First-principles data

We ran HSE06 on r2SCAN geometries on an O atom (bonded to 3 Ga; 3.95 Å from the defect) at interstitial H (charge -1; as H on metal; nearest metals Ga at 1.6 Å, Ga at 2.5 Å, Ga at 2.6 Å, Ga at 2.8 Å and Ga at 3.7 Å) in amorphous-phase Ga2O3 (remark: such values missed their lab check; a learned potential made the glass; usually not the lowest form at this charge; includes a lasting rearrangement of the glass) and found that its quadrupole coupling C_Q of ¹⁷O is 6.61 MHz.